DFT results

Ir2SiSb2Te (space group P21) / HSEsol / calculated band gap Eg 1.18 eV
rhombohedral bismuth triiodide (space group R-3) / HSE06 / calculated band gap Eg 3.11 eV; vs experiment: band gap 1.67 eV
Mg2NbO2F3 (space group Pmn21) / HSE06 / calculated band gap Eg 2.42 eV
Cd5OS4 (space group I-4m2) / HSE06 / calculated band gap Eg 1.74 eV